Q: What does r²SCAN give for HfRu2Si2 (I4/mmm) (remark: without LO-TO splitting)?
A: The ω$_{max}$(Γ) is 520 cm⁻¹.

Task: estimate the vdW-DF-cx result for rhombohedral Mg$_2$SeTe (R3m, No. 160) (biaxially strained by -2.4% in the (0001) plane).
Answer: E$_{strain}$ 8.090 meV/atom and avg. in-plane stress (+ = tension) -1.797 GPa

Q: What does MACE-MPA-0 (machine-learned potential) give for orthorhombic Ca$_2$PtO$_4$ (calcium platinum oxide) (Cmmm, No. 65)?
A: The incompressibility is 97 GPa.

Q: What does LDA give for orthorhombic intermetallic IrAl$_2$ (Immm, No. 71) (remark: without LO-TO splitting)?
A: The ω$_{max}$(Γ) is 451 cm⁻¹.

Task: estimate the HSE06 result for A15 Mo3Sn (Pm-3n) (+1.6% biaxial strain in the (110) plane).
Answer: electronic DOS in a window of about ±0.2 eV centered on the Fermi energy 0.491 states/eV per atom, E$_{strain}$ 10.51 meV/atom and avg. in-plane stress (+ = tension) 6.363 GPa

Task: estimate the LDA result for W2GaC (R3m) (on the lattice of V2GaC).
Answer: calculated E$_g$ 0.0 eV

Q: What does HSE06 give for rhombohedral Pb$_3$ZnSnTe$_5$ (lead zinc tin telluride) (R3m, No. 160) (remark: doubtful: so small a gap may close between the k-points)?
A: The calculated E$_g$ is 0.1 eV.

Task: estimate the r2SCAN0 result for monoclinic In$_6$P$_4$SbAs (Cm, No. 8) (biaxially strained by -3% in the (010) plane).
Answer: calculated E$_g$ 1.5 eV